{"formula": "adlayer of NiCp on Al-terminated Ni2Al3(10-11)", "case": "in-plane cell area 1.21 nm²", "xc": "RPBE//rev-vdW-DF2", "remark": "not checked against measurements; a forced packing, past saturation", "mean formation energy per adsorbate (5.0 per nm², against Ni(s), CH4(g) and H2(g)) [eV]": 6.78}